When CsCrCl3 (space group C2/m) is calculated with DFT-PBEsol (remark: not the ground state), the mean distance from Cr to its 4 nearest neighbours is 2.415 Å.